Within ωB97X-D3(BJ), the reactant complex of the gas-phase protolysis Ta(CH3O)3(OH)2 + H2O → Ta(CH3O)2(OH)3 + CH3OH (singlet) is found to have a H-O internuclear distance for the bond formed in going from reactants to products of 2.67 Å and a MBO of the H–O bond that forms in the reaction of 0.00. Within ωB97X-D3(BJ), the pre-reaction complex of the gas-phase protolysis Hf(CH3O)(OH)3 + H2O → Hf(OH)4 + CH3OH (singlet spin state) is found to have a H-O internuclear distance for the bond formed in going from reactants to products of 2.19 Å and a MBO of the H–O bond that forms in the reaction of 0.02. the product complex of the gas-phase protolysis Al(CH3CH(CH3)O)(CH3)2 + HBr → Al(CH3)2Br + CH3CH(CH3)OH (singlet spin state) was studied in ωB97X-D3(BJ), where its H-O internuclear distance for the bond formed in going from reactants to products equals 0.97 Å and its MBO of the H–O bond that forms in the reaction equals 0.93.